| compound | symmetry | system | functional | result |
|---|---|---|---|---|
| ordered AlP0.5As0.5 | R3m, No. 160 | - | DFT-PBEsol | elastic stiffness coefficient c13 42.18 GPa; elastic stiffness coefficient c33 153.4 GPa; elastic stiffness coefficient c44 37.42 GPa; Poisson's ratio (Hill) 0.273; HV (empirical estimate) 6.417 GPa; polycrystalline longitudinal sound velocity 6.660 km s⁻¹ |
| ZrWC | P3m1 | - | DFT-r2SCAN | elastic stiffness coefficient c13 132.5 GPa; elastic stiffness coefficient c33 449.8 GPa; elastic stiffness coefficient c44 94.97 GPa; Poisson's ratio (Hill) 0.304; polycrystalline longitudinal sound velocity 5.796 km s⁻¹; vt (polycrystal) 3.075 km s⁻¹ |
| GaB5P6 | P31m, No. 157 | - | DFT-PBE | elastic stiffness coefficient c13 30.25 GPa; elastic stiffness coefficient c33 378.1 GPa; elastic stiffness coefficient c44 105.9 GPa |
| Na2AgN | P4/mmm, No. 123 | - | DFT-PBEsol | elastic stiffness coefficient c13 12.61 GPa; elastic stiffness coefficient c33 189.7 GPa; elastic stiffness coefficient c44 7.57 GPa; Poisson's ratio (Hill) 0.296; polycrystalline longitudinal sound velocity 4.460 km s⁻¹; vt (polycrystal) 2.400 km s⁻¹ |
| ordered ZnSe0.5Te0.5 | P3m1, No. 156 | - | DFT-PBEsol | elastic stiffness coefficient c13 32.65 GPa; elastic stiffness coefficient c33 111.9 GPa; elastic stiffness coefficient c44 20.98 GPa |
| WHfC | P3m1, No. 156 | - | DFT-PBEsol | elastic stiffness coefficient c13 143.9 GPa; elastic stiffness coefficient c33 476.5 GPa; elastic stiffness coefficient c44 105.2 GPa; Poisson's ratio (Hill) 0.300; polycrystalline longitudinal sound velocity 5.193 km s⁻¹; vt (polycrystal) 2.775 km s⁻¹ |
| Li2Pt | P6/mmm | on the lattice of Li2Zn | DFT-PBEsol | elastic stiffness coefficient c13 21.79 GPa; elastic stiffness coefficient c33 278.0 GPa; elastic stiffness coefficient c44 6.10 GPa; Poisson's ratio (Hill) 0.324 |
| TiSiC2 | P63mc, No. 186 | - | DFT-PBE | elastic stiffness coefficient c13 116.7 GPa; elastic stiffness coefficient c33 256.9 GPa; elastic stiffness coefficient c44 53.78 GPa; Poisson's ratio (Hill) 0.309; polycrystalline longitudinal sound velocity 8.954 km s⁻¹; vt (polycrystal) 4.710 km s⁻¹ |
| ZnSiN2 | P3m1, No. 156 | - | optB88-vdW | elastic stiffness coefficient c13 75.30 GPa; elastic stiffness coefficient c33 379.3 GPa; elastic stiffness coefficient c44 71.82 GPa; Poisson's ratio (Hill) 0.263; polycrystalline longitudinal sound velocity 7.805 km s⁻¹; vt (polycrystal) 4.424 km s⁻¹ |
| AlMn2ScC | P4/mmm, No. 123 | ferromagnetic | DFT-PBEsol | elastic stiffness coefficient c13 28.44 GPa; elastic stiffness coefficient c33 364.8 GPa; elastic stiffness coefficient c44 45.22 GPa; highest spin moment of any atom 1.376 μ_B; Poisson's ratio (Hill) 0.274; polycrystalline longitudinal sound velocity 7.416 km s⁻¹ |
| LaCaNaCl6 | P312, No. 149 | - | DFT-PBE | elastic stiffness coefficient c13 19.41 GPa; elastic stiffness coefficient c33 31.39 GPa; elastic stiffness coefficient c44 15.42 GPa |
| SnCdPb4Te6 | P-3m1, No. 164 | - | DFT-PBE | elastic stiffness coefficient c13 30.36 GPa; elastic stiffness coefficient c33 59.04 GPa; elastic stiffness coefficient c44 17.11 GPa |